Simulation summary

1. rutile (titanium(IV) oxide), Cr on the Ti site, charge -1, spin 3/2, about D2h symmetry, nucleus: Ti with 6 O at 1.89 to 2.00 Å, 2.91 Å from the atom with the most spin, mean of 2 alike: DD-PBE0 on HSE06 geometries (remark: hardly checked against measurements for such a metal) ⁴⁷Ti Fermi contact term a_iso -1.18 MHz, axial component of the ⁴⁷Ti hyperfine tensor, (A∥ − a_iso)/2 -0.12 MHz